WV2MoO10 (P-4), +2% uniaxial strain along [100], other dimensions held by LDA+U → net magnetic moment μ 0.1 μB/atom
TaWMo2Se8 (Cm), +2.25% uniaxial strain along [010] by LDA → theoretical energy gap 0.0 eV
Pb2NCl (R-3m) by optB88-vdW → density of states N(E) averaged over approximately E_F ± 0.2 eV 0.108 states/eV per atom
Y6ScInN8 (C2/m, monoclinic) by GGA-PBEsol (remark: doubtful: it includes the strain energy of another functional's geometry) → ΔH_f -1.7 eV per atom
Sn2S2SeTe (P3m1, trigonal) by LDA → density of states N(E) averaged over approximately E_F ± 0.2 eV 0.248 states/eV per atom
hafnium nitride (HfN) (F-43m, cubic), biaxial ε_∥ = -1%, (110) plane by PW91 → density of states N(E) averaged over approximately E_F ± 0.2 eV 0.317 states/eV per atom, ⟨v_F⟩ 7.447 10⁵ m/s
zinc indate (ZnIn2O4) (Pnma, orthorhombic), pressure: 3 GPa by HSE06@PBE → theoretical minimum vertical band gap 2.189 eV
Hf2CoNi3Si4 (C222, orthorhombic), biaxially strained by -2.25% in the (100) plane, cell otherwise fixed by SevenNet-l3i5 (machine-learned potential) → strain energy 20.76 meV/atom, average in-plane stress (σ_xx + σ_yy)/2 (tensile > 0) -11.50 GPa